Calculated properties

We ran r²SCAN on Pu2H4Se (R-3m, rhombohedral) and found that its electrons per atom (filled shells, Pu 6d) is 2.1, its electrons per atom (filled shells, Pu 5f) is 5.3, its band centre from the valence band top (filled shells, Pu 5f) is -0.80 eV, its electrons per atom (filled shells, H 1s) is 1.0, its band centre from the valence band top (filled shells, H 1s) is -3.63 eV and its electrons per atom (filled shells, Se 4p) is 4.3.
We ran r²SCAN on Au6CuCa3Ge4 (Imm2, orthorhombic) and found that its electrons per atom (filled shells, Cu 3d) is 9.8, its band centre from the Fermi level (filled shells, Cu 3d) is -2.62 eV, its electrons per atom (filled shells, Au 5d) is 9.7, its band centre from the Fermi level (filled shells, Au 5d) is -4.89 eV, its electrons per atom (filled shells, Ge 4s) is 1.6 and its band centre from the Fermi level (filled shells, Ge 4s) is -8.67 eV.
When Tl5Lu3 (Cmcm, orthorhombic) is calculated with r²SCAN, the electrons per atom (filled shells, Lu 5d) is 2.1, the band centre from the Fermi level (filled shells, Lu 5d) is -2.49 eV, the electrons per atom (filled shells, Lu 4f) is 14, the band centre from the Fermi level (filled shells, Lu 4f) is -5.86 eV, the electrons per atom (filled shells, Tl 6s) is 1.3 and the band centre from the Fermi level (filled shells, Tl 6s) is -6.79 eV.
We ran r2SCAN+rVV10 on C13H10BF2N3 (Cc, monoclinic) and found that its electrons per atom (filled shells, C 2p) is 2.8, its band centre from the valence band top (filled shells, C 2p) is -4.85 eV, its electrons per atom (filled shells, H 1s) is 0.7, its band centre from the valence band top (filled shells, H 1s) is -6.68 eV, its electrons per atom (filled shells, B 2p) is 1.1 and its band centre from the valence band top (filled shells, B 2p) is -6.97 eV.
When perovskite UKO3 is calculated with r2SCAN+U, the electrons per atom (filled shells, K 3p) is 6.0, the band centre from the valence band top (filled shells, K 3p) is -12.84 eV, the electrons per atom (filled shells, U 6d) is 1.6, the band centre from the valence band top (filled shells, U 6d) is -3.74 eV, the electrons per atom (filled shells, U 5f) is 2.5 and the band centre from the valence band top (filled shells, U 5f) is -1.51 eV.
When Pd3Ru3V2 (Pmmm, orthorhombic) is calculated with r²SCAN, the electrons per atom (filled shells, V 3d) is 3.8, the band centre from the Fermi level (filled shells, V 3d) is -2.25 eV, the electrons per atom (filled shells, Ru 4d) is 7.3, the band centre from the Fermi level (filled shells, Ru 4d) is -2.72 eV, the electrons per atom (filled shells, Pd 4d) is 9.1 and the band centre from the Fermi level (filled shells, Pd 4d) is -3.96 eV.
When NpAc3P2N8 (P-3m1, trigonal) is calculated with r²SCAN, the electrons per atom (filled shells, Np 5f) is 3.8, the band centre from the valence band top (filled shells, Np 5f) is -1.94 eV, the electrons per atom (filled shells, P 3p) is 1.1, the band centre from the valence band top (filled shells, P 3p) is -5.56 eV, the electrons per atom (filled shells, N 2p) is 4.0 and the band centre from the valence band top (filled shells, N 2p) is -3.28 eV.
When Al2Pt2CoMnTi2 (P-4m2, tetragonal) is calculated with r²SCAN, the electrons per atom (filled shells, Ti 3d) is 2.9, the band centre from the Fermi level (filled shells, Ti 3d) is -2.95 eV, the electrons per atom (filled shells, Mn 3d) is 6.1, the band centre from the Fermi level (filled shells, Mn 3d) is -1.62 eV, the electrons per atom (filled shells, Co 3d) is 7.8 and the band centre from the Fermi level (filled shells, Co 3d) is -2.64 eV.